gas-phase silylation Ru(CH3)Cp(CO)2 + Si2H6 → Ru(SiH3)Cp(CO)2 + SiH3CH3 / ωB97X-D3(BJ) / Ru–C interatomic distance for the bond that reacts in the first reactant: 2.12 Å / Mayer bond order of the reacting Ru-C bond in the first reactant: 0.94 / Hirshfeld atomic charge on ruthenium in reactant 1: 0.33 e / reactive silicon–silicon bond length in the second reactant: 2.33 Å / MBO(Si–Si) for the reacting bond in the second reactant: 0.95 / Hirshfeld partial charge on Si at the reaction site of the second reactant: 0.2 e
gaseous Ru(CO)2(PF3)⁺, doublet, cation of: dicarbonyl(trifluorophosphine)ruthenium / ωB97X-D3(BJ) / Ru–C distance (center to ligand): 1.999 Å / d(Ru–P): 2.159 Å / angle subtended at Ru by two C atoms: 179 deg / minimum C-Ru-P angle: 89 deg / widest C–Ru–P angle: 90 deg
the transition state of the gas-phase protolysis Ru(EtCp)2 + HCOOH → Ru(EtCp)(HCOO) + EtCpH, singlet path; EtCpH: 1-ethylcyclopentadiene / ωB97X-D3(BJ) / breaking Ru–C bond length: 2.19 Å / Mayer bond order of the breaking Ru–C bond: 2.09 / breaking H–O bond length: 1.86 Å / Mayer bond order of the breaking H–O bond: 0.08 / incipient Ru–O bond distance: 2.96 Å / Mayer bond order (MBO) of the Ru–O bond being formed: 0.16
gas-phase reaction RuCp2 + Si(NH2)4 → Ru(NHSi(NH2)3)Cp + CpH, second reactant: a molecular model of an amino group; surface modeled: silicon nitride / ωB97X-D3(BJ) / Ru–C interatomic distance for the bond that reacts in the first reactant: 2.17 Å / Mayer bond order of the reacting Ru-C bond in the first reactant: 2.44 / Hirshfeld atomic charge on ruthenium in reactant 1: 0.30 e / reacting H-N bond distance in reactant 2: 1.01 Å / Mayer bond order in reactant 2 of the H–N bond involved in the reaction: 0.95
gaseous RuMe⁺, quintet, cation of: methylruthenium / ωB97X-D3(BJ) (remark: a ground state's spin is unsure) / d(Ru–C): 2.021 Å
gas-phase reaction RuCp2 + SiCl(OSiH3)3 → RuCpCl + Si(OSiH3)3(cyclo[CHCHCHCHCH]), second reactant: a molecular model of a chloride; surface modeled: silica / ωB97X-D3(BJ) / Ru–C interatomic distance for the bond that reacts in the first reactant: 2.17 Å / Mayer bond order of the reacting Ru-C bond in the first reactant: 2.44 / Hirshfeld atomic charge on ruthenium in reactant 1: 0.30 e / reacting Si-Cl bond distance in reactant 2: 2.06 Å / Mayer bond order in reactant 2 of the Si–Cl bond involved in the reaction: 1.12 / Hirshfeld partial charge on Si at the reaction site of the second reactant: 0.57 e